{"compound": "MoCr8", "space_group": "No. 139", "method": "r2SCAN", "energy of formation [eV/atom]": 0.29}
{"compound": "Ta3FeNi", "space_group": "No. 67", "method": "HSE06", "remark": "doubtful: it includes the strain energy of another functional's geometry", "energy of formation [eV/atom]": -0.04}
{"compound": "RbNa2Cu3P2", "space_group": "R-3m", "method": "PET-OMAD-S (machine-learned potential)", "energy of formation [eV/atom]": -0.32}
{"compound": "SnTiSSe3", "space_group": "Pm", "method": "r2SCAN+rVV10", "energy of formation [eV/atom]": -0.87}
{"compound": "Cd2SnS2Te", "space_group": "No. 164", "method": "HSE06", "remark": "doubtful: it includes the strain energy of another functional's geometry", "energy of formation [eV/atom]": -0.42}
{"compound": "Mn3Co4Ge", "space_group": "No. 63", "method": "PBEsol", "remark": "doubtful: it relaxed to a cell whose proportions differ from the given one's by over 8%", "energy of formation [eV/atom]": -0.13}
{"compound": "Cu2In3Bi2", "space_group": "No. 12", "method": "PBEsol", "energy of formation [eV/atom]": 0.08}
{"compound": "Pd3Co2", "space_group": "No. 65", "method": "HSE06", "energy of formation [eV/atom]": -0.25}
{"compound": "Rb3SiTe3", "space_group": "No. 12", "method": "LDA", "remark": "doubtful: it includes the strain energy of another functional's geometry", "energy of formation [eV/atom]": -0.81}
{"compound": "TlCu3Se2", "space_group": "No. 12", "method": "r2SCAN+SOC", "remark": "doubtful: it includes the strain energy of another functional's geometry", "energy of formation [eV/atom]": -0.22}
{"compound": "Sc3As4", "space_group": "No. 220", "method": "MS0", "remark": "doubtful: it includes the strain energy of another functional's geometry", "energy of formation [eV/atom]": -0.95}
{"compound": "Co4As4Te3Se", "space_group": "No. 146", "method": "LAK", "remark": "doubtful: it includes the strain energy of another functional's geometry", "energy of formation [eV/atom]": -0.03}
{"compound": "In2Al3P4Sb", "space_group": "No. 44", "method": "r2SCAN", "energy of formation [eV/atom]": -0.48}
{"compound": "NiIn2S4", "space_group": "No. 82", "method": "vdW-DF2", "remark": "doubtful: it includes the strain energy of another functional's geometry", "energy of formation [eV/atom]": -0.55}
{"compound": "Ca2OSe", "space_group": "No. 129", "method": "r2SCAN", "energy of formation [eV/atom]": -2.70}
{"compound": "LaAlO3", "space_group": "P3m1", "method": "SevenNet-0 (machine-learned potential)", "energy of formation [eV/atom]": -2.81, "expt.": "La2Al2O6 (R-3c): formation enthalpy = -3588 kJ/mol (298 K)"}
{"compound": "LuCuO3", "space_group": "No. 57", "method": "r2SCAN", "energy of formation [eV/atom]": -2.29}
{"compound": "Cs3RbK2BiAs", "space_group": "No. 156", "method": "HSE06", "energy of formation [eV/atom]": -0.36}
{"compound": "TaCrAl6", "space_group": "P4/mmm", "method": "HSE06", "remark": "doubtful: it includes the strain energy of another functional's geometry", "energy of formation [eV/atom]": -0.24}
{"compound": "PtAuPb2", "space_group": "No. 51", "method": "LDA", "remark": "doubtful: it includes the strain energy of another functional's geometry", "energy of formation [eV/atom]": -0.07}
{"compound": "AgCu2AsSe4", "space_group": "No. 121", "method": "LDA", "energy of formation [eV/atom]": -0.09}
{"compound": "Cr6GaGe", "space_group": "Pm-3", "method": "MACE-MPA-0 (machine-learned potential)", "energy of formation [eV/atom]": -0.09}
{"compound": "Ba2BiI", "space_group": "No. 123", "method": "LDA", "remark": "doubtful: it includes the strain energy of another functional's geometry", "energy of formation [eV/atom]": -1.44}
{"compound": "C2H5F6N2Sb", "space_group": "P21/c", "method": "LDA", "energy of formation [eV/atom]": -1.27}
{"compound": "CsRbAu2SSe", "space_group": "No. 38", "method": "PBEsol", "energy of formation [eV/atom]": -0.71}
{"compound": "CuAgHgSiS4", "space_group": "No. 82", "method": "mBEEF", "energy of formation [eV/atom]": -0.41}
{"compound": "KCuSe", "space_group": "P4/nmm", "method": "HSE06", "remark": "doubtful: it includes the strain energy of another functional's geometry", "energy of formation [eV/atom]": -0.77}
{"compound": "TaNbB4", "space_group": "No. 65", "method": "r2SCAN", "energy of formation [eV/atom]": -0.72}
{"compound": "Al6N5P", "space_group": "No. 146", "method": "rSCAN", "remark": "doubtful: it includes the strain energy of another functional's geometry", "energy of formation [eV/atom]": -1.31}
{"compound": "PbMn2S6", "space_group": "P-31m", "method": "r2SCAN-L", "remark": "not the ground state; doubtful: it includes the strain energy of another functional's geometry", "energy of formation [eV/atom]": -0.51}
{"compound": "Hf2V2SiGe", "space_group": "No. 65", "method": "MS1", "remark": "doubtful: it includes the strain energy of another functional's geometry", "energy of formation [eV/atom]": -0.68}
{"compound": "SrCaIr3Rh", "space_group": "No. 166", "method": "BLYP", "remark": "doubtful: it includes the strain energy of another functional's geometry", "energy of formation [eV/atom]": -0.51}